{"formula": "O vacancy with added NH near the interface of amorphous SiO2 on amorphous InGaZnO4", "case": "within non-crystalline InGaZnO4, 3.3 Å from interface no. 1", "xc": "HSE", "remark": "one site in one model; the passivant doesn't stay bonded at the defect; includes a wider rearrangement of the stack; an unsure charge correction; this method missed its lab check", "defect level (+4/+2) above EV of a-InGaZnO4 [eV]": 1.44}
{"formula": "V_O–N complex near the a-Al2O3/a-InGaZnO4 interface", "case": "within non-crystalline InGaZnO4, 1.5 Å from interface no. 1", "xc": "TASK", "remark": "one site in one model; the glass itself may hold the carrier; a nearby site is lower; a lower state of another sort isn't counted; the same calculation in HSE06 missed its lab check", "defect level (+3/+2) above EV of a-InGaZnO4 [eV]": 0.91}